Simulation summary

compound, symmetry, system, method, remark, result, experimental value
Sr3Ni4Ge4, Immm, -, r2SCAN meta-GGA, -, atomic volume 20 Å³/atom, -
BaMgO2, P3121, interstitial H, "derived from the study of a defect (r²SCAN, against HSE06's band edges), and from the study of self-trapping (r²SCAN, with the carrier's self-interaction removed)", -, hole-to-proton replacement energy -0.94 eV, -
SrGaAs(2 1 0) surface, Pnma, -, r2SCAN meta-GGA, "on (210), next to As and Ga", r2SCAN dissociative adsorption energy of H2 (adjacent fragments) -0.13 eV, -
cubic Y2O3, -, non-spin-polarized, r2SCAN meta-GGA, -, calculated direct gap Eg^dir 4.70 eV, Y2O3 (Ia-3): band gap = 5.8 eV